{"formula": "AlGaN2(0001) with a Sc3In overlayer", "xc": "r2SCAN with HSE06 band edges", "remark": "this method failed its lab check", "electron barrier height [eV]": 1.81, "hole barrier height [eV]": 2.37}
{"formula": "F as an interstitial at the interface of C49-TiSi2(010) on Si0.5Ge0.5(001)", "case": "1.62×10¹⁴ per cm²", "xc": "r2SCAN meta-GGA", "remark": "another sort of site lies lower; an idealized interface; this method failed its lab check", "n-type Schottky barrier height [eV]": 0.36, "hole barrier height [eV]": 0.23}
{"formula": "β-Ga2O3(010) with a RhGa overlayer", "xc": "r2SCAN with HSE06 band edges", "remark": "this method failed its lab check", "electron barrier height [eV]": 0.40, "hole barrier height [eV]": 3.79}
{"formula": "C49-TiSi2 on Si(001)", "xc": "r2SCAN with HSE06 band edges", "remark": "this method failed its lab check", "electron barrier height [eV]": 0.53, "hole barrier height [eV]": 0.59}
{"formula": "Ga in place of Si at the interface of NiSi(010) on Si(001)", "case": "1.69×10¹⁴ per cm²", "xc": "HSE06 hybrid DFT", "remark": "an idealized interface; the same calculation in r2SCAN failed its lab check", "n-type Schottky barrier height [eV]": 0.72, "hole barrier height [eV]": 0.43}
{"formula": "F-terminated diamond(111) with an YAu overlayer", "xc": "r2SCAN with HSE06 band edges", "remark": "this method failed its lab check", "electron barrier height [eV]": 0.32, "hole barrier height [eV]": 4.98}
{"formula": "monolayer ZrS3 on TaC(100)", "xc": "r2SCAN+rVV10 with HSE06 band edges", "remark": "this method failed a lab check: a barrier's change between two contacts, against spectra", "electron barrier height [eV]": -0.003, "hole barrier height [eV]": 2.027}
{"formula": "indium arsenide (100) with a titanium digermanide overlayer", "xc": "r2SCAN with HSE06 band edges", "remark": "this method failed a lab check: a barrier's change between two contacts on one III–V crystal; this method failed a lab check: a barrier's change between two nitrides or other such compounds on Si or Ge", "electron barrier height [eV]": -0.55, "hole barrier height [eV]": 0.80}
{"formula": "C49-TiSi2(010) contact to Si0.5Ge0.5(001) with interstitial H at the interface", "case": "1.62×10¹⁴ atoms/cm²", "xc": "HSE06 hybrid DFT", "remark": "an idealized interface; the same calculation in r2SCAN failed its lab check", "n-type Schottky barrier height [eV]": 0.57, "hole barrier height [eV]": 0.36}
{"formula": "RhSn2 on c-BN(110)", "xc": "r2SCAN with HSE06 band edges", "remark": "this method failed its lab check", "electron barrier height [eV]": 2.34, "hole barrier height [eV]": 3.44}
{"formula": "Cu3Au(111) on top of hafnium oxide (101) (tetragonal zirconia type)", "xc": "r2SCAN+rVV10 with HSE06 band edges", "electron barrier height [eV]": 2.36}
{"formula": "zinc oxide (000-1) with a bismuth overlayer", "xc": "r2SCAN with HSE06 band edges", "remark": "this method failed its lab check", "electron barrier height [eV]": 0.66, "hole barrier height [eV]": 1.84}
{"formula": "C2/m NbSb2(20-1) on I-42d AgAlTe2(110)", "xc": "r2SCAN+rVV10 with HSE06 band edges", "remark": "this method failed a lab check: a barrier's change between two metals on one substrate", "electron barrier height [eV]": 1.31, "hole barrier height [eV]": 0.65}
{"formula": "amorphous Si0.8Ca0.2O1.8 on 4H-SiC", "xc": "r2SCAN with hybrid band edges", "remark": "a learned potential made the glass; this method failed a lab check: barrier for electrons", "conduction band discontinuity (Si0.8Ca0.2O1.8 minus 4H-SiC) [eV]": 2.667}
{"formula": "YNiSb(110) contacted by LaPb3(110)", "xc": "r2SCAN+rVV10 with HSE06 band edges", "remark": "this method failed a lab check: a barrier's change between two metals on one substrate", "electron barrier height [eV]": 0.18, "hole barrier height [eV]": 0.22}
{"formula": "iridium(111) on top of rock salt-type potassium chloride (001)", "xc": "r2SCAN+rVV10 with HSE06 band edges", "electron barrier height [eV]": 3.69}